formula & symmetry & system & method & remark & surface energy [J/m2] & observed \\
\hline
LaRbS2(11-20) surface & R-3m & 8.5-Å-thick slab & r2SCAN+D4 & doubtful: it includes the strain energy of another functional's geometry & 0.70 & - \\
La$_2$Pd$_6$B & R$\bar{3}$m, #166 & (0001) surface plane, 20.5 Å slab & optPBE-vdW & doubtful: it includes the strain energy of another functional's geometry & 1.00 & - \\
cubic ceria & - & (111) surface plane, 12.5 Å slab & r2SCAN+SOC & - & 0.86 & CeO2 (Fm-3m): mean surface energy = 0.86 J/m² (surface enthalpy, hydrated surface, averaged over facets, calorimetry on nanoparticles) \\
MgScGa & P63/mmc & (10-10) surface, 8.2 Å film & r2SCAN+SOC & - & 1.66 & - \\